Cu17Sc2 (R-3m) / r²SCAN / density: 7.94 g/cm³ / E_hull (compound itself excluded from the hull): 39 meV atom⁻¹ / cohesive energy (E_coh): 3.97 eV atom⁻¹ / electronic density of states at the Fermi level N(EF): 0.47 per eV per atom
SnZnCu2Se2S2 (Fmm2), (100) surface plane / r2SCAN+rVV10 / surface energy: 0.59 J m⁻²
Ir2La5O12 (C2/m) / r²SCAN / modulus of elasticity in shear: 54 GPa / tensile modulus: 145 GPa
OsReNb2 (Fm-3m) / r²SCAN / total magnetic moment per atom: 0.00 μ_B/atom